Simulation summary

## silylated SiO2 (α-cristobalite, (101) face) with 2.4 –OSi(CH₃)₃ and 2.4 residual OH per nm², surface C atom (bonded to 3 H and Si; 0.8 Å below the surface's top heavy atom; one of 6 alike)
r2SCAN ΔSCF on r2SCAN+rVV10 geometries results
remark: its lab check passed, but had no case like this; one of several forms of this termination
C 1s XPS binding energy on the vacuum scale with single-line experimental calibration: 288.84 eV

## clean NiSi(010) (Pnma setting, b the shortest axis), C atom (in C2H6Al; bonded to 3 H and Al) of reacted AlMe3 (split into C2H6Al (on Ni and Si) and CH3 (on Si)), coverage 0.89 per nm²
PBEsol ΔSCF on r2SCAN+rVV10 geometries results
remark: its lab check passed, but had no case like this; the thin slab distorts; the surface is metastable, as it has a lower form; other products may be lower
binding energy of the C 1s photoemission line (zero at the Fermi level, calibrated using one measured line): 283.37 eV

## O-terminated TiN(111) (1 ML of O on the sites of the next N layer, with H on one third of the O atoms), C atom (bonded to 3 H and O; one of 4 alike) of intact adsorbed Hf(OMe)4, coverage 1.08 per nm²
r2SCAN ΔSCF on r2SCAN+rVV10 geometries results
remark: its lab check passed, but had no case like this; an idealized termination; the hole is probably overscreened in this small cell
binding energy of the C 1s photoemission line (zero at the Fermi level, calibrated using one measured line): 287.65 eV

## bare (110) face of RuAl, C atom (in C11H22HfN3; bonded to H and 2 C, and to Ru of the surface; one of 2 alike) of reacted HfCp(NMe2)3 (split into C11H22HfN3 (on Al and Ru) and H (on Ru)), coverage 1.00 per nm²
RPBE ΔSCF on r2SCAN+rVV10 geometries results
remark: its lab check passed, but had no case like this; other products may be lower
binding energy of the C 1s photoemission line (zero at the Fermi level, calibrated using one measured line): 283.97 eV

## bare Ir(111), C atom (in CH3; bonded to 3 H, and to Ir of the surface) of the adsorbed product of the step GaMe3 → GaMe2* + Me*, coverage 0.98 per nm²
PBEsol ΔSCF on r2SCAN+rVV10 geometries results
remark: its lab check passed, but had no case like this; the product may have lower forms
binding energy of the C 1s photoemission line (zero at the Fermi level, calibrated using one measured line): 282.82 eV

## bare Mo(110), C atom (bonded to 2 H and 2 C; one of 2 alike) of intact adsorbed tricarbonyl(1,3-cyclohexadiene)ruthenium, coverage 0.89 per nm²
RPBE ΔSCF on r2SCAN+rVV10 geometries results
remark: its lab check passed, but had no case like this; a charge-transfer final state, so the main line may lie higher
binding energy of the C 1s photoemission line (zero at the Fermi level, calibrated using one measured line): 284.81 eV

## Si(100)-(2×1), with one H on each dimer atom, C atom (in C2H2; bonded to H and C, and to Si of the surface; one of 2 alike) of reacted C2H2 (inserted into a surface Si-Si bond), coverage 0.85 per nm²
r2SCAN ΔSCF on r2SCAN+rVV10 geometries results
remark: other products may be lower; less sure, as electrons probably drifted into a level that the hole pulls down
C 1s core-level binding energy (CLBE, from the surface's pre-adsorption vacuum level, aligned to one measured peak): 288.47 eV

## clean a-InGaZnO4 slab, C atom (bonded to O and Co) of intact adsorbed CoCp(CO)2, coverage 0.86 per nm²
r2SCAN ΔSCF on r2SCAN+rVV10 geometries results
remark: its lab check passed, but had no case like this; one small patch, and a learned potential made the glass; a bond of the surface opens; less sure, as electrons probably drifted into a level that the hole pulls down
C 1s core-level binding energy (CLBE, from the surface's pre-adsorption vacuum level, aligned to one measured peak): 292.96 eV

## Ru(0001), with a quarter layer of O in hcp hollows (2×2), C atom (in CH3; bonded to 3 H, and to Ru of the surface) of reacted HfCp2Me2 (split into C11H13Hf (on O) and CH3 (on Ru)), coverage 0.99 per nm²
PBEsol ΔSCF on r2SCAN+rVV10 geometries results
remark: its lab check passed, but had no case like this; other products may be lower
binding energy of the C 1s photoemission line (zero at the Fermi level, calibrated using one measured line): 282.70 eV

## pristine tungsten (110) substrate, C atom (in C6H17N3Si; bonded to 2 H and N, and to 3 W of the surface) of reacted SiH(NMe2)3 (split into C6H18N3Si (on W) and H (on W)), coverage 0.88 per nm²
RPBE ΔSCF on r2SCAN+rVV10 geometries results
remark: its lab check passed, but had no case like this; other products may be lower
binding energy of the C 1s photoemission line (zero at the Fermi level, calibrated using one measured line): 285.42 eV

## hydroxylated monoclinic HfO2(-111), with 2.3 terminal OH and 2.3 bridging OH per nm², C atom (in C6H17HfN2O; bonded to 3 H and C; one of 2 alike) of the adsorbed product of the step O-Hf(NEtMe)3* + H2O → O-Hf(NEtMe)2(OH)* + HNEtMe (earlier: Hf(NEtMe)4 binds at O-H and loses NEtMe as HNEtMe), coverage 0.76 per nm²
PBEsol ΔSCF on r2SCAN+rVV10 geometries results
remark: its lab check passed, but had no case like this; the product may have lower forms
C 1s core-level binding energy (CLBE, from the surface's pre-adsorption vacuum level, aligned to one measured peak): 290.01 eV

## amorphous Al2O3 bearing 7.2 OH groups per square nanometer, C atom (bonded to 3 H and S) of intact adsorbed MeSH, coverage 0.90 per nm²
PBEsol ΔSCF on r2SCAN+rVV10 geometries results
remark: its lab check passed, but had no case like this; one small patch, and a learned potential made the glass; the surface is metastable, as it has a lower form
C 1s core-level binding energy (CLBE, from the surface's pre-adsorption vacuum level, aligned to one measured peak): 291.00 eV